First-principles data

* cubic BN (#216), Cr_B, charge -2, spin 5/2, about Td symmetry, nucleus: N with 4 B at 1.55 to 1.59 Å, 3.0 Å from the atom with the most spin, mean of 12 alike: PBEsol on HSE06 geometries isotropic part of the nitrogen-14 hyperfine tensor 1.84 MHz, ¹⁴N dipolar HFCC A_dip (A∥ = A_iso + 2A_dip) 0.20 MHz, ¹⁴N quadrupole coupling constant e²qQ/h -0.17 MHz, Voronoi atomic spin population ρ 0.015 electrons
* AlN, Ca_Al-Zr_Al, charge -1, spin 1/2, about Cs symmetry, nucleus: N with 2 Al at 1.81 Å, 1 Zr at 2.09 Å and 1 Ca at 2.21 Å, 2.09 Å from the atom with the most spin: DD-PBE0 on HSE06 geometries isotropic part of the nitrogen-14 hyperfine tensor -0.90 MHz, ¹⁴N dipolar HFCC A_dip (A∥ = A_iso + 2A_dip) 1.79 MHz, ¹⁴N quadrupole coupling constant e²qQ/h -1.08 MHz, Voronoi atomic spin population ρ 0.050 electrons
* GaN, F_N-In_Ga, charge +1, spin 1/2, about Cs symmetry, nucleus: N with 3 Ga at 1.92 to 1.93 Å and 1 In at 2.12 Å, 2.12 Å from the atom with the most spin, mean of 2 alike: DD-PBE0 on HSE06 geometries (remark: this charge is never the stable one) isotropic part of the nitrogen-14 hyperfine tensor 17.7 MHz, ¹⁴N dipolar HFCC A_dip (A∥ = A_iso + 2A_dip) 2.98 MHz, ¹⁴N quadrupole coupling constant e²qQ/h -0.24 MHz, Voronoi atomic spin population ρ 0.060 electrons
* theta-Al2O3, Hf_Al-N_O, charge -1, spin 1/2, on the Al site with 6 O at a mean 1.93 Å and the O site with 4 Al at a mean 1.93 Å, about Cs symmetry, nucleus: N with 3 Al at 1.80 to 1.95 Å and 1 Hf at 2.02 Å, part of the defect, 2.02 Å from the atom with the most spin: HSE isotropic part of the nitrogen-14 hyperfine tensor 0.71 MHz, ¹⁴N dipolar HFCC A_dip (A∥ = A_iso + 2A_dip) 0.27 MHz, ¹⁴N quadrupole coupling constant e²qQ/h -1.43 MHz, EFG asymmetry parameter η 0.06, Voronoi atomic spin population ρ 0.000 electrons, spin-up minus spin-down p occupation in the atom's PAW sphere -0.004 electrons
* beta-Si3N4, Ag_i, charge -2, spin 1/2, about Cs symmetry, nucleus: N with 3 Si at 1.67 to 1.74 Å, 3.98 Å from the atom with the most spin: r2SCAN on HSE06 geometries (remark: this charge is never the stable one; in a test radical the isotropic part was over 25% off the all-electron value) isotropic part of the nitrogen-14 hyperfine tensor 7.34 MHz, ¹⁴N dipolar HFCC A_dip (A∥ = A_iso + 2A_dip) 0.58 MHz
* Si2N2O (Cmc21), vanadium (V, which isn't a vacancy) on Si's site, charge -1, spin 1, about C1 symmetry, nucleus: N with 2 Si at 1.67 Å and 1 V at 1.95 Å, 1.95 Å from the atom with the most spin: r2SCAN on HSE06 geometries (remark: in a test radical the isotropic part was over 25% off the all-electron value) isotropic part of the nitrogen-14 hyperfine tensor -3.10 MHz, ¹⁴N dipolar HFCC A_dip (A∥ = A_iso + 2A_dip) 0.18 MHz
* monoclinic HfO2, N_O-Sn_Hf, charge 0, spin 1/2, on the O site with 3 Hf at a mean 2.08 Å, about C1 symmetry, nucleus: N with 1 Sn at 2.06 Å and 2 Hf at 2.16 to 2.19 Å, part of the defect and with the most spin: HSE (remark: this charge is never the stable one) isotropic part of the nitrogen-14 hyperfine tensor 22.2 MHz, ¹⁴N dipolar HFCC A_dip (A∥ = A_iso + 2A_dip) 38.5 MHz, ¹⁴N quadrupole coupling constant e²qQ/h 5.64 MHz, EFG asymmetry parameter η 0.66, Voronoi atomic spin population ρ 0.887 electrons, s-projected spin magnetization within the atom's PAW sphere 0.019 electrons
* Ge, Al_Ge-N_Ge, at the measured lattice, charge -1, spin 1/2, about Cs symmetry, nucleus: N with 1 Al at 1.90 Å and 2 Ge at 1.94 to 1.95 Å, part of the defect, 2.87 Å from the atom with the most spin: r2SCAN on HSE06 geometries (remark: this charge is never the stable one; in a test radical the isotropic part was over 25% off the all-electron value) isotropic part of the nitrogen-14 hyperfine tensor 55.7 MHz, ¹⁴N dipolar HFCC A_dip (A∥ = A_iso + 2A_dip) 5.75 MHz